Calculated properties

Hf3NbO8 (Pmm2), neutral vacant O site (Vac(O)) (site 4 of 6), 24-atom cell, from the pure elements; PBEsol; E_form 4.70 eV
K4ZnP2 (R-3m), neutral vacant K site (Vac(K)) (10-fold site), under +1% of biaxial strain in the (0001) plane, 28-atom cell, from the pure elements; PBE (remark: doubtful: it includes the strain energy of another functional's geometry); E_form 1.60 eV
alpha-GaN, neutral Cu interstitial (Cu(i)), 36-atom cell, Ga-rich; r2SCAN (remark: doubtful: it includes the strain energy of another functional's geometry); E_form 5.83 eV
Pt2SSe2Te (Pm), neutral vacant Se site (Vac(Se)) (site 1 of 2), 24-atom cell, from the pure elements; PET-OMat-S (machine-learned potential) (remark: doubtful: it includes the strain energy of another functional's geometry); E_form 1.67 eV
MoN (P63/mmc), neutral vacant N site (Vac(N)), 32-atom cell, Mo-rich; MACE-MPA-0 (machine-learned potential); E_form 0.68 eV
MgSiO3 (R3c), neutral Si antisite on the Mg site (Si(Mg)), 40-atom cell, from the pure elements; r²SCAN+D3(BJ)-ATM; E_form 6.66 eV
Hf3TiS8 (P2/m), neutral Ti self-interstitial (Ti(i)), 24-atom cell, from the pure elements; PBE (remark: doubtful: it includes the strain energy of another functional's geometry); E_form -2.02 eV
PdGa5 (I4/mcm), neutral Pd antisite on the Ga site (Pd(Ga)) (9-fold site), 48-atom cell, Ga-rich; r2SCAN; E_form 0.65 eV